compound & space group & system & theory & remark & result \\
\hline
the reaction cyclo[CH(SiH3)CHCHCHCH]* → (Cp)* + SiH3* on Si-terminated HfSi(210) (axes b < c < a) & - & - & RPBE//rev-vdW-DF2 & - & activation barrier from the adsorbed reactant 0.42 eV; energy of the transition state relative to the gas-phase reactant -0.18 eV \\
alpha-Al$_2$O$_3$ & R-3c, rhombohedral & Se substituting for O, charge +1, spin 1/2, about C2 symmetry, nucleus: Al with 6 O at 1.85 to 2.04 Å, 4.74 Å from the atom with the most spin, mean of 2 alike & DD-PBE0 on HSE06 geometries & this charge is never the stable one; the isotropic part lacks core polarization & isotropic ²⁷Al hyperfine coupling a 4.49 MHz; axial ²⁷Al hyperfine coupling b (A∥ = a + 2b) 1.14 MHz \\
β-Si$_3$N$_4$(0001) slab with 6.0 NH$_2$ and 6.0 NH surface sites per nm² & - & reaction N-SiH2(NHtBu)* + NH2 → N-SiH(NHtBu)* + NH3 (hydrogen abstraction by a radical; following N-H* + SiH2(NHtBu)2 → N-SiH2(NHtBu)* + tBuNH2; the grafted Si is bonded to one NH of the surface), 1.50 nm² cell & transition-state theory on r²SCAN+rVV10 & not checked against measurements & log10 of the rate of crossing the barrier in s⁻¹ (from the gas at 1 Torr, per free site, 200 °C) 4.9; log10 of the rate of crossing the barrier in s⁻¹ (from the gas at 1 Torr, per free site, 300 °C) 4.6; log10 of the rate of crossing the barrier in s⁻¹ (from the gas at 1 Torr, per free site, 400 °C) 4.4; log10 of the rate constant of crossing the barrier in s⁻¹ (from the adsorbed state, 100 °C) 11.4; log10 of the rate constant of crossing the barrier in s⁻¹ (from the adsorbed state, 200 °C) 11.5; log10 of the rate constant of crossing the barrier in s⁻¹ (from the adsorbed state, 300 °C) 11.6 \\
chlorine-doped P6₃mc GaN with 1.39% substitution on the nitrogen sublattice (6.1×10²⁰ dopant atoms/cm³) & - & periodic array of neutral dopants, at the undoped r2SCAN lattice, no spin-orbit coupling & TASK on r²SCAN geometries & not checked against measurements & computed band gap of the undoped host 2.982 eV \\
unpassivated (110) face of rutile-structured SnO$_2$ & - & ordered monolayer of the carboxylic acid C12H22O2 (R-COOH → RCOO* + H*, R = undec-10-enyl, H* on a surface anion), 3.11 molecules per nm², 2 per cell & BEEF-vdW on rev-vdW-DF2 geometries & this kind of calculation missed its lab check; sensitive to the slab's thickness; such changes were mostly too negative & change in work function on coating (the step in the vacuum level, with no band bending) -1.59 eV \\
S on O's site near the interface of amorphous HfO2 on monolayer WS2 & - & 3.0 Å into the amorphous HfO2 from interface 1, at a site bonded to 3 Hf & TASK & one site in one model; one charge is only metastable; includes a wider rearrangement of the stack; the same calculation in HSE06 missed its lab check & transition level above valence band of monolayer WS2 (+1/0) -0.55 eV \\
a-Si:H supercell of composition H$_{12}$Si$_{108}$ (hydrogen atomic fraction 10%) & - & reaction Si-Si + HBr → Si-Br + H-Si of one molecule with one Si-Si bond, at one 2.33 Å bond picked for a low transition state, with the attacked Si bonded to 4 Si, and the leaving Si to 4 Si at angles of 89°, 111° and 134° to the bond & r²SCAN on r²SCAN+rVV10 geometries & barely checked against measurements; a learned potential made the glass; other bonds change too; some cells of the glass have a lower form; probably about 0.2 eV too low, to judge by coupled cluster on molecules; the attacked bond doesn't fully break & transition-state energy (relative to the free gas and the empty glass) 0.22 eV \\
AlN & - & Cr substituting for Al, charge +2, spin 1/2, about Cs symmetry, nucleus: Cr with 4 N at 1.79 to 1.81 Å, part of the defect and with the most spin & DD-PBE0 on HSE06 geometries & not checked against measurements & quadrupole coupling eQVzz/h of ⁵³Cr -31.2 MHz \\